DFT results

With DFT-HSE06, we obtain for YAuOS (R-3m) (remark: doubtful) a computed VBM–CBM gap of 0.6 eV.